HSE06 hybrid DFT predicts that C migration by the vacancy mechanism in θ-Al2O3 [C2/m] (path: the lowest for long-range travel along one line, on O's site, paired with a vacancy of O, charge 0) (remark: depends on the cell's size; not checked against measurements) has a lowest principal value of the saddle's elastic dipole less the ground state's orientation average (positive if it expands the crystal) of -40.3 eV, a middle principal value of the saddle's elastic dipole less the ground state's orientation average (positive if it expands the crystal) of 1.5 eV and a highest principal value of the saddle's elastic dipole less the ground state's orientation average (positive if it expands the crystal) of 57.2 eV.
r2SCAN meta-GGA predicts that migration of the Ge_Zr–v_Zr pair in B1 ZrN (path: the lowest for long-range travel) (remark: a rival form or path lies close; not checked against measurements) has a lowest principal value of the saddle's elastic dipole less the ground state's orientation average (positive if it expands the crystal) of 3.3 eV, a middle principal value of the saddle's elastic dipole less the ground state's orientation average (positive if it expands the crystal) of 8.2 eV and a highest principal value of the saddle's elastic dipole less the ground state's orientation average (positive if it expands the crystal) of 22.9 eV.
r2SCAN meta-GGA gives migration of the Sc_Ca–v_Ca pair in CaF2 [Fm-3m] (path: the lowest for long-range travel, charge -1) (remark: not checked against measurements) a lowest principal value of the saddle's elastic dipole less the ground state's orientation average (positive if it expands the crystal) of 5.9 eV, a middle principal value of the saddle's elastic dipole less the ground state's orientation average (positive if it expands the crystal) of 13.3 eV and a highest principal value of the saddle's elastic dipole less the ground state's orientation average (positive if it expands the crystal) of 14.8 eV.
DFT (PBEsol) gives He hopping between interstitial positions in rock-salt MgO (path: the lowest for long-range travel, charge 0) (remark: not checked against measurements) a lowest principal value of the saddle's elastic dipole less the ground state's orientation average (positive if it expands the crystal) of -5.6 eV, a middle principal value of the saddle's elastic dipole less the ground state's orientation average (positive if it expands the crystal) of 4.2 eV and a highest principal value of the saddle's elastic dipole less the ground state's orientation average (positive if it expands the crystal) of 11.2 eV.
r2SCAN meta-GGA gives Zr hopping between interstitial positions in hafnon (HfSiO4) (path: the lowest for long-range travel along one line, charge +2) (remark: not checked against measurements) a lowest principal value of the saddle's elastic dipole less the ground state's orientation average (positive if it expands the crystal) of -4.5 eV, a middle principal value of the saddle's elastic dipole less the ground state's orientation average (positive if it expands the crystal) of 2.5 eV and a highest principal value of the saddle's elastic dipole less the ground state's orientation average (positive if it expands the crystal) of 10.2 eV.
DFT (PBEsol) gives Mg migration by the interstitial mechanism in zinc-blende AlAs [F-43m] (path: the lowest for long-range travel, charge +2) (remark: not checked against measurements) a lowest principal value of the saddle's elastic dipole less the ground state's orientation average (positive if it expands the crystal) of -2.0 eV, a middle principal value of the saddle's elastic dipole less the ground state's orientation average (positive if it expands the crystal) of 2.8 eV and a highest principal value of the saddle's elastic dipole less the ground state's orientation average (positive if it expands the crystal) of 2.8 eV.
r2SCAN meta-GGA predicts that Be migration by the interstitial mechanism in zinc-blende ZnS [F-43m] (path: the lowest for long-range travel, charge +2) (remark: not checked against measurements) has a lowest principal value of the saddle's elastic dipole less the ground state's orientation average (positive if it expands the crystal) of -1.9 eV, a middle principal value of the saddle's elastic dipole less the ground state's orientation average (positive if it expands the crystal) of -0.2 eV and a highest principal value of the saddle's elastic dipole less the ground state's orientation average (positive if it expands the crystal) of 4.0 eV.
DFT (PBEsol) predicts that migration of the S_O–v_O pair in α-BeO (path: the lowest for long-range travel within one plane, charge +2) (remark: a rival form or path lies close; not checked against measurements) has a lowest principal value of the saddle's elastic dipole less the ground state's orientation average (positive if it expands the crystal) of -8.5 eV, a middle principal value of the saddle's elastic dipole less the ground state's orientation average (positive if it expands the crystal) of 1.6 eV and a highest principal value of the saddle's elastic dipole less the ground state's orientation average (positive if it expands the crystal) of 10.6 eV.
HSE06 hybrid DFT predicts that Co hopping between interstitial positions in m-ZrO2 (path: the lowest for long-range travel within one plane, charge +3) (remark: a change of spin could lower the barrier; a rival form or path lies close; the supercell may bias an open shell's anisotropy; not checked against measurements) has a lowest principal value of the saddle's elastic dipole less the ground state's orientation average (positive if it expands the crystal) of 5.7 eV, a middle principal value of the saddle's elastic dipole less the ground state's orientation average (positive if it expands the crystal) of 17.4 eV and a highest principal value of the saddle's elastic dipole less the ground state's orientation average (positive if it expands the crystal) of 29.2 eV.
DFT (PBEsol) gives C hopping between interstitial positions in sinoite (Si2N2O) (path: the lowest for long-range travel, charge 0) (remark: a rival form or path lies close; not checked against measurements) a lowest principal value of the saddle's elastic dipole less the ground state's orientation average (positive if it expands the crystal) of -3.8 eV, a middle principal value of the saddle's elastic dipole less the ground state's orientation average (positive if it expands the crystal) of 1.0 eV and a highest principal value of the saddle's elastic dipole less the ground state's orientation average (positive if it expands the crystal) of 11.6 eV.
r2SCAN meta-GGA predicts that Zr migration by the interstitial mechanism in α-quartz GeO2 [P3121] (path: the lowest for long-range travel along one line, charge +2) (remark: not checked against measurements) has a lowest principal value of the saddle's elastic dipole less the ground state's orientation average (positive if it expands the crystal) of -4.5 eV, a middle principal value of the saddle's elastic dipole less the ground state's orientation average (positive if it expands the crystal) of 1.9 eV and a highest principal value of the saddle's elastic dipole less the ground state's orientation average (positive if it expands the crystal) of 5.5 eV.
DFT (PBEsol) predicts that P hopping between interstitial positions in cuprite Cu2O (path: the lowest for long-range travel, charge +1) (remark: a rival form or path lies close; not checked against measurements) has a lowest principal value of the saddle's elastic dipole less the ground state's orientation average (positive if it expands the crystal) of -9.0 eV, a middle principal value of the saddle's elastic dipole less the ground state's orientation average (positive if it expands the crystal) of -7.8 eV and a highest principal value of the saddle's elastic dipole less the ground state's orientation average (positive if it expands the crystal) of -5.0 eV.